Simulation summary

compound; symmetry; theory; ΔH_mix relative to Cd2STe (P3m1) and Cd2SeTe (P3m1) [meV/atom]; VRH shear modulus G [GPa]; Young's modulus E in the Hill approximation [GPa]; C11 [GPa]; C12 [GPa]; C13 [GPa]
Cd8SeS3Te4; P3m1; PBEsol; -0.067; 12.07; 33.63; 68.80; 45.49; 39.68